Simulation summary

We ran DFT (r2SCAN) on the P_Si-Hᵢ associate in α-quartz silica (charge 0, atom: O with 1 P at 1.63 Å and 1 Si at 1.64 Å, 1.6 Å from the defect) and found that its ground-state partial charge on oxygen from Bader analysis is -1.56 e and its Δq_Bader(O) relative to the pristine bulk is 0.06 e.
When a surface O atom (bonded to 3 Al, and to Hf of the adsorbate; level with the adsorbate-free surface's top heavy atom; one of 3 alike) beside intact adsorbed HfI4 on clean (0001)-oriented α-Al₂O₃ surface (adsorption density 0.73 nm⁻²) is calculated with r2SCAN on r2SCAN+rVV10 geometries (remark: at best metastable, as a reacted form is lower), the Bader effective charge of oxygen in the ground state is -1.56 e, the final-state Bader charge of O, including the core-hole charge is -0.93 e and the full span of initial-state O 1s XPS shifts within the set of like atoms (highest − lowest) is 0.30 eV.